Calculated properties

Formula & Symmetry & Theory & Result & measured \\
\hline
cubic Mn₂HfO₇ & Pa3̄ & DFT-r2SCAN & largest site-resolved magnetic moment 1.31 Bohr magnetons; volume magnetization μ0M 0.00 T; E(lowest non-FM order) − E(FM) -79 meV per magnetic atom & - \\
monoclinic GaBrCl & C2/m & rev-vdW-DF2 & theoretical minimum direct band gap 2.59 eV & - \\
orthorhombic KInO₂(110) surface & Pna2₁ & DFT-r2SCAN & specific surface energy 0.74 J/m2 & - \\
Sc7Ta8N16 & R-3m & DFT-r2SCAN & K0 294 GPa & - \\
wadeite-type Rb₂HfSi₃O₉ & - & DFT-r2SCAN & cell volume per atom 14.7 Å3/atom & - \\
stannite-type Cu₂CdSiTe₄ & - & DD-r2SCANH with spin-orbit coupling & theoretical band-gap energy 1.05 eV & - \\
tetragonal CuAl₂PN₄(101) surface & I4̄2m & DFT-r2SCAN & specific surface energy 2.31 J/m2 & - \\
monoclinic Li₃BiMg₂O₆ & C2/m & DFT-HSE06 & theoretical band-gap energy 3.76 eV & - \\
tetragonal Ba₂LuGaSnO₃(102) surface & P4/nmm & DFT-r2SCAN & specific surface energy 0.69 J/m2 & - \\
3R-niobium(IV) sulfide & - & vdW-DF3-opt2 & calculated density 4.55 g cm⁻³; energy above the convex hull of competing phases 10 meV per atom; density of states at the Fermi level 0.94 per eV per atom & density = 4.4 g/cm³ (rhombohedral, 298 K) \\
ZnGeAs2 & Pmc21 & DFT-r2SCAN & calculated density 5.30 g cm⁻³; energy above the convex hull of competing phases 26 meV per atom; atomization energy per atom 2.98 eV/atom & ZnGeAs2 (chalcopyrite, I-42d): density = 5.32 g/cm³ \\
rhombohedral AuTi₂(PO₄)₃ & R3̄c & DFT-HSE06 & formation enthalpy -2.41 eV/atom & - \\